Simulation summary

Crystal & Symmetry & System & Functional & Result \\
\hline
Hf3TiPt6 & Amm2 & - & r²SCAN & longest Ti–X distance (X = first-shell neighbor) 3.425 Å \\
TiRhPtCu & Pmmm, no. 47 & at 1.5 GPa & r²SCAN & longest Ti–X distance (X = first-shell neighbor) 2.792 Å; ΔV/V -0.655 % \\